Simulation summary

Q: What does one-shot HSE06 on r2SCAN+rVV10 orbitals and geometries give for a substrate-free ZrO2 film with a thickness of 3 cation layers, cut parallel to the (001) plane of the polar Pca21 crystal (Ps along c, 1 × (OH⁻ on the + face, H⁺ on the − face) adsorbed per cell of area 27 Å²) (remark: not checked against measurements; the bare film is only metastable; sensitive to the arrangement of H)?
A: The IE shift vs. bare film (from bulk Ev, avg. of both faces) is -0.40 eV.

Task: estimate the r2SCAN+rVV10 result for a free-standing (110) film of 8 cation layers cut from tetragonal (P42/nmc) Hf0.5Zr0.5O2 (indexed on a 3.6 × 3.6 × 5.2 Å cell, Hf and Zr in alternate planes, with 2 H2O taken up on each face per 26 Å² cell) (remark: not checked against measurements; the bare film is only metastable; it may have no barrier to the lower form; sensitive to the arrangement of H; only metastable).
Answer: IE shift vs. bare film (from bulk Ev, avg. of both faces) -1.96 eV